First-principles data

DFT-LDA predicts that chlorine substituting for sulfur (site 2 of 2) in triclinic ordered HfS0.8Se1.2 (space group P-1, #2) (sublattice concentration 1/8) (remark: doubtful: it includes the strain energy of another functional's geometry) has a ΔE_sub of -0.4 eV. MS-PBEl gives antimony substituting for sulfur (site 3 of 3) in a sheet of ordered PtS1.5Se0.5 (sublattice concentration 1/18) (remark: doubtful: it includes the strain energy of another functional's geometry) a ΔE_sub of 1.2 eV. rev-vdW-DF2 gives Fe substituting for Nb in A15 Nb3Al (space group Pm-3n) (1 in 24) (remark: doubtful: it includes the strain energy of another functional's geometry) a ΔE_sub of 0.2 eV. PET-OMat-S (machine-learned potential) gives Hf substituting for Zr in ZrTaC2 (space group R-3m) (1 in 8) a ΔE_sub of -0.2 eV. SOGGA predicts that Sr substituting for In in AuIn2 (space group Fm-3m) (1 in 16) has a ΔE_sub of -0.3 eV. MACE-MPA-0 (machine-learned potential) gives antimony substituting for cobalt in L10 PtCo (sublattice concentration 1/16) a ΔE_sub of 0.4 eV. N12 gives a substitutional manganese dopant in hcp elemental ruthenium (space group P63/mmc, #194) (sublattice concentration 1/36) (remark: doubtful: it includes the strain energy of another functional's geometry) a ΔE_sub of 0.0 eV. rMS-RPBEl gives selenium substituting for bismuth in cubic Y4Sb3Bi (space group Pm-3m, #221) (sublattice concentration 1/4) (remark: doubtful: it includes the strain energy of another functional's geometry) a ΔE_sub of -1.8 eV. rVV10 predicts that platinum substituting for ruthenium in orthorhombic ordered RuCl2.5I0.5 (space group Amm2, #38) (sublattice concentration 1/8) has a ΔE_sub of 0.8 eV. MS1 gives cadmium substituting for manganese in AlB2-type manganese diboride (space group P6/mmm, #191) (sublattice concentration 1/8) (remark: doubtful: it includes the strain energy of another functional's geometry) a ΔE_sub of 4.9 eV. rVV10 gives lead substituting for indium in Ni3Sn-type InNi3 (sublattice concentration 1/6) (remark: doubtful: it includes the strain energy of another functional's geometry) a ΔE_sub of 0.8 eV. vdW-DF3-opt2 gives sulfur substituting for arsenic (site 2 of 2) in orthorhombic ordered InAs0.75Sb0.25 (space group Pmm2, #25) (sublattice concentration 1/12) (remark: doubtful: it includes the strain energy of another functional's geometry) a ΔE_sub of -0.5 eV.